DFT results

Ir2 Li3 Pd1 (P-6m2) by r2SCAN -> volume 13.3 Å³ per atom